{"formula": "splitting of chemisorbed NbCl5 into adsorbed NbCl4 and a chlorine adatom on Si-terminated NbSi2(10-12)", "xc": "harmonic transition-state theory on rev-vdW-DF2", "remark": "this method missed its lab check on barriers; the surface itself rearranges; it probably has a faster way to split", "log10(kf/s⁻¹) at 200 °C": 9.4, "log10(kf/s⁻¹) at 300 °C": 10.0, "log10(kf/s⁻¹) at 400 °C": 10.5, "log₁₀(k_−1/s⁻¹), reverse step, per site with θ = 1 for each reacting adsorbate, T = 300 °C": 3.7, "log10 of the reactive sticking probability at 300 °C": 0.0}
{"formula": "cubic zinc telluride (ZnTe)", "sg": "F-43m", "case": "sessile Lomer edge dislocation, Burgers vector b = 1/2⟨110⟩, ξ = ⟨110⟩, glide on (001), lowest-energy core configuration among those tried, dipole supercell, d_core–core = 21 Å", "xc": "DFT (r2SCAN)", "remark": "not checked against measurements; the crystal between the cell's cores is strongly sheared", "minimum bond angle at the Te core [°]": 89, "upper limit of the bond-angle range at the Te core [°]": 125, "minimum relative change in atomic Voronoi volume at the Te core, relative to bulk [%]": -8.3, "maximum change in atomic Voronoi volume relative to bulk at the Te core [%]": 21.5}
{"formula": "gas-phase dissociative ionization e⁻ + AlMeCl2 → AlMeCl + Cl⁺ + 2 e⁻", "xc": "ωB97M-V//ωB97X-D3(BJ)", "remark": "not checked against measurements", "0 K thermochemical limit for the reaction [eV]": 18.16}
{"formula": "dissociative electron attachment to gas-phase TiO yielding O⁻ and Ti", "xc": "ωB97M-V//ωB97X-D3(BJ)", "remark": "not checked against measurements; unsure, as CCSD(T) disagrees; a ground state's spin is unsure", "0 K thermochemical limit for the reaction [eV]": 5.03}
{"formula": "gas-phase reaction Al(CH3)3 + cyclo[OSiH2OSiH2OSiH2OSiH2] → Al(OSiH2OSiH2OSiH2OSiH2CH3)(CH3)2", "case": "second reactant: a molecular model of a siloxane ring of four Si; surface modeled: silica", "xc": "ωB97X-D3(BJ)", "remark": "the new group bends back onto the metal, which a surface may not allow", "Hirshfeld charge on Al in the product [e]": 0.50, "q(Si) at the reaction center of the product molecule (Hirshfeld) [e]": 0.44}
{"formula": "the reaction Mo(NH)(CO)* → Mo(NH)* + CO* on Mo/N-terminated β-Mo2N(001)", "xc": "harmonic transition-state theory on r2SCAN+rVV10//rev-vdW-DF2", "remark": "the same calculation in rev-vdW-DF2 missed its lab check on barriers; an earlier saddle may be higher", "log10(kf/s⁻¹) at 200 °C": 5.0, "log10(kf/s⁻¹) at 300 °C": 6.4, "log10(kf/s⁻¹) at 400 °C": 7.4}
{"formula": "cubic calcium difluoride (CaF2)", "sg": "Fm-3m", "case": "indium atom occupying a calcium lattice site", "xc": "DFT (r2SCAN)", "shortest In–F bond length, q = -3 [Å]": 2.56, "Δr(In) from the lattice site, q = -3 [Å]": 0.65}
{"formula": "clean Mo(110) surface after uptake of 4.8 Br atoms/nm²", "case": "reaction HBr(g) → Br(surface) + 1/2 H2(g), 0.84 nm² surface cell", "xc": "rev-vdW-DF2//r2SCAN+rVV10", "remark": "r2SCAN+rVV10 missed its lab check", "ΔEr averaged over coverage from 0 to this value [eV]": -2.38}
{"formula": "methylated silica glass (SiCOH) with equal numbers of methyl groups and Si atoms (simulation cell Si22C22O33H66)", "case": "reaction Si-O + H2O → Si-OH + H-O of one molecule with one Si-O bond, for the bond with the lowest-lying transition state identified", "xc": "r2SCAN on r2SCAN+rVV10 geometries", "remark": "barely checked against measurements; the glass is a bond-switching model; probably about 0.2 eV too low, to judge by coupled cluster on molecules", "activation energy relative to the molecule's lowest-energy state next to the bond [eV]": 1.29}
{"formula": "polar orthorhombic (Pca21) ZrO2 with Ca on 3.12% of the cation sites and compensating vacancies on 1.56% of the O sites", "case": "(111) film at +1% biaxial strain, one quasi-random Zr31CaO63 cell, single domain, axis 1 the long one and 3 along the polarization as counted from fluorite", "xc": "r2SCAN+rVV10", "remark": "not checked against measurements", "piezoelectric charge constant d33,f of a clamped film, perpendicular to the film plane [pm/V]": -1.35}
{"formula": "In-Ga-O in the amorphous phase (In:Ga at. ratio 1:1)", "case": "O atom (neighbours Ga at 1.89 Å (which has 5 O), In at 2.02 Å (6 O), In at 2.19 Å (5 O)), pristine structure from quench run 1, 1 eV line broadening, absolute energy scale set by the measured peak of ZnO", "xc": "r2SCAN with half a core hole", "remark": "not checked against measurements; a learned potential made the glass", "O K-edge XAS peak cross-section (1st of 3 peaks) [Mb]": 0.98, "absolute height of the 2nd of 3 peaks in the oxygen K-edge absorption spectrum [Mb]": 0.73, "O K-edge XAS peak height (absolute cross section, 3rd of 3 peaks) [Mb]": 0.82}
{"formula": "gas-phase DEA reaction SiH2(NiPr2) + e⁻ → SiH(NiPr2) + H⁻", "xc": "r2SCAN-D4//ωB97X-D3(BJ)", "remark": "not checked against measurements", "0 K thermochemical limit for the reaction [eV]": 1.66}
{"formula": "Sr adatom on a free-standing 1T-SnS2 monolayer with a nearest-neighbour S divacancy across the layer, one vacancy in the top and one in the bottom face", "xc": "r2SCAN+rVV10", "remark": "this method missed its lab check; may not be converged", "saddle-point energy for permeation relative to the free atom [eV]": -2.70, "transition-state energy of through-layer migration, bulk strontium as reference [eV]": -0.73, "relative energy of the pass-through transition state (zero: adatom on pristine sheet) [eV]": 1.29}
{"formula": "C dangling bond (backed by three C, a C on a Si site of the top layer) with added OH near the interface of SiO2 on the polar faces of 4H-SiC (model 4)", "case": "distance from interface 1 1.1 Å, within 4H-SiC, (0001) Si-face in contact with SiO2", "xc": "HISS", "remark": "one site in one model; the site was built around H, so may be tight; a lower structure may be missing; not checked against measurements", "energy released on binding a free OH radical (positive if bound), charge 0 throughout [eV]": 3.71, "binding energy (positive if bound) relative to a free OH radical (Fermi level at the VBM of 4H-SiC) [eV]": 2.05, "binding energy (positive if bound) relative to a free OH radical (Fermi level at mid-gap of 4H-SiC) [eV]": 3.71, "binding energy (positive if bound) relative to a free OH radical (Fermi level at the CBM of 4H-SiC) [eV]": 3.71}
{"formula": "the gas-phase dissociation SrCl2⁻ → SrCl⁻ + Cl", "xc": "ωB97M-V//ωB97X-D3(BJ)", "remark": "not checked against measurements", "D(0 K) [eV]": 4.76}
{"formula": "4H-SiC", "sg": "P63mc", "case": "B on Si's site next to interstitial F, 4H polytype, charge 0, Cs symmetry, local vibrational mode: the 3rd highest of 4, in a phonon gap", "xc": "DFT (r2SCAN)", "remark": "its lab check passed, but had no case like this; the structure may be metastable in r2SCAN", "ω_harm [1/cm]": 715, "harmonic LVM frequency for ¹⁰B instead of ¹¹B at the defect B site [1/cm]": 719}
{"formula": "gaseous Sb(OH)2", "case": "name: dihydroxoantimony", "xc": "ωB97M-V without VV10//ωB97X-D3(BJ)", "remark": "not checked against measurements", "rotationally averaged electronic polarisability in the static limit [Å³]": 7.47}
{"formula": "one Ti atom on free-standing monolayer 1T-PtSe2 with one Se vacancy in the upper face", "case": "where it lands from above, in a periodic sheet of 47 atoms", "xc": "HSE06+rVV10 on r2SCAN+rVV10 geometries", "energy of the highest occupied state referenced to the atom-side vacuum level [eV]": -5.81, "lowest unoccupied eigenvalue aligned to the electrostatic vacuum potential on the atom's side [eV]": -4.03}
{"formula": "an O vacancy near the interface of amorphous Al2O3 on amorphous SiO2", "case": "2.1 Å into the amorphous Al2O3 from interface 1, at a site bonded to 3 Al", "xc": "HISS", "remark": "one site in one model; an unsure charge correction; a lower structure may be missing; the same calculation in HSE06 missed its lab check", "effective U for charge state +1 [eV]": -0.93}
{"formula": "gaseous InHCl2⁻", "case": "doublet, anion of: dichlorohydridoindium", "xc": "ωB97X-D3(BJ)", "harmonic normal-mode frequency no. 1 of 6 counted from the lowest [1/cm]": 89, "harmonic normal-mode frequency no. 2 of 6 counted from the lowest [1/cm]": 275, "harmonic normal-mode frequency no. 3 of 6 counted from the lowest [1/cm]": 281, "harmonic normal-mode frequency no. 4 of 6 counted from the lowest [1/cm]": 444, "harmonic normal-mode frequency no. 5 of 6 counted from the lowest [1/cm]": 453, "harmonic normal-mode frequency no. 6 of 6 counted from the lowest [1/cm]": 1579}
{"formula": "the gas-phase dissociative ionization e⁻ + AlH(OEt) → AlH + OEt⁺ (rearranged) + 2 e⁻", "xc": "B2GP-PLYP-D3(BJ)//ωB97X-D3(BJ)", "remark": "not checked against measurements", "0 K thermochemical limit for the reaction [eV]": 9.78}
{"formula": "HF-covered hydroxylated anatase TiO2(001) (terminal OH density 4.7 nm⁻², HF coverage 6.2 nm⁻²)", "case": "1.28 nm² surface cell", "xc": "RPBE//r2SCAN+rVV10", "remark": "a rebuilt layer, which a real surface needn't reach", "ΔE_vac vs. the unmodified surface (referenced to the potential deep in the slab) [eV]": -0.43}
{"formula": "[Ga(C2H3O2)(H2O)5]2+ cation in aqueous media", "case": "octahedral, singlet, ligand bound by 1 carboxyl O; ligand, in any protonation state: acetate", "xc": "B3LYP-D4/C-PCM with no outer waters", "highest ν_harm [1/cm]": 3794}
{"formula": "gas-phase reaction SiPh(NMe2)3 → Si(NMe2)3 + Ph", "xc": "a collision-limit estimate on r2SCAN-D4//PBE0-D3(BJ)", "remark": "not checked against measurements", "upper limit of log10 k∞ (k∞ in s⁻¹) at 200 °C": -22.5, "upper limit of log10 k∞ (k∞ in s⁻¹) at 300 °C": -15.0, "upper limit of log10 k∞ (k∞ in s⁻¹) at 400 °C": -9.7}